Computed values

- (110)-oriented InSc2YN4 surface (space group Imma), t_film = 6.9 Å: HSE06 CBM depth below vacuum 2.00 eV
- (110)-oriented cubic BiRb3 surface, t_film = 15.8 Å: MS-PBEl CBM depth below vacuum 2.19 eV
- MgZnS2 (space group Pnma), (001) surface, 6.9 Å film: HISS CBM depth below vacuum 2.86 eV
- (010)-oriented Hg4BeTe5 surface (space group Cm), t_film = 6.7 Å: HSE06 CBM depth below vacuum 3.81 eV